DFT results

PBEsol run on rhombohedral In2Al5P6As (space group R3m) finished: formation enthalpy = -0.43 eV/atom